DFT results

1. CoPd3Ni2Si3 (space group No. 119): AM05 DOS near E_F (about ±0.2 eV) 0.667 states/eV per atom
2. Sr4GeBr4 (space group P-43m): PET-OMat-S (machine-learned potential) lowest Γ-point phonon frequency excluding acoustic modes (imaginary reported as negative) 46.40 cm-1
3. BSb, sheet, -1% biaxial strain in its plane: DFT-LDA ionization potential 4.65 eV
4. ordered HgS0.5Se0.5 (space group No. 156), biaxial ε_∥ = -2.25%, (0001) plane: DFT (PBEsol) mean atomic volume 26.6 Å^3/atom